When Cd3S2Se (space group R3, no. 146) is calculated with PET-MAD-S 1.6+D3(BJ) (machine-learned potential), the ΔEf is -0.8 eV per atom. We ran GGA-PBE on ZrTi2N3 (space group I4/mmm, no. 139) (biaxial ε∥ = -1%, (001) plane) and found that its V/N is 10 Å^3/atom. When InAlPSb (space group R3m, no. 160) (biaxial ε∥ = +3%, (0001) plane) is calculated with SevenNet-0 (machine-learned potential), the V/N is 28 Å^3/atom. We ran vdW-DF2 on InGaP2 (space group P-4m2, no. 115) (constrained to the InGaAs2 lattice) and found that its calculated band gap Eg is 0.0 eV. When unstrained Ga0.5In0.5P (alloy, F-43m) is measured, the band gap is 1.98 eV. When MgCdS2 (space group R3m, no. 160) (biaxial ε∥ = +1.5%, (10-10) plane) is calculated with GGA-PBE, the V/N is 25 Å^3/atom. We ran PBE0@PBE on CdPtF6 (space group R-3m) and found that its calculated band gap Eg is 5.4 eV. When CoPt2NiSi4 (space group Pm, no. 6) (biaxial ε∥ = +1.5%, (001) plane) is calculated with GGA-PBE, the density of electronic states g(E) within roughly 0.2 eV on either side of the Fermi level is 0.275 states/eV per atom, the ΔE vs. the undeformed cell is 5.573 meV per atom and the direction-averaged in-plane stress σip (positive for tension) is 4.305 GPa. We ran GGA-PBE on ZnGeCS (space group Pmm2, no. 25) and found that its ΔEf is 0.1 eV per atom.